DFT results

Formula	Symmetry	Functional	Result
NiPd2Zn3	No. 123	r2SCAN	plasma frequency 6.5 eV; Fermi-surface rms of the electron group velocity 0.75 ×10⁶ m/s; D(EF) including both spins 0.37 per eV per atom; electron-phonon interaction constant λel-ph 0.21; transport e-ph coupling strength (λtr) 0.23; phonon energy ħω where cumulative λtr(ω) reaches λtr/2 14 meV
Sc2RhCuGa4	No. 38	r2SCAN	plasma frequency 3.9 eV; Fermi-surface rms of the electron group velocity 0.49 ×10⁶ m/s; Allen–Dynes logarithmically averaged phonon energy 15 meV; Allen–Dynes root-mean-square phonon frequency ω2 18 meV; electron-phonon coupling constant λ times mean square phonon energy 120 meV²; phonon energy at 50% of the integrated e-ph coupling strength λ 16 meV